Simulation summary

1. a-InGaZnO$_{4}$, O atom (bonded to 1 In, 1 Ga and 1 Zn; 3.46 Å from the defect) at interstitial H (charge +1; as a hydroxyl; nearest metals Ga at 2.4 Å, Ga at 2.5 Å, In at 2.5 Å, In at 2.6 Å and Zn at 3.3 Å): r2SCAN meta-GGA (remark: such values missed their lab check; a learned potential made the glass) C_Q(¹⁷O) 5.96 MHz, quadrupolar asymmetry parameter η$_{Q}$ 0.41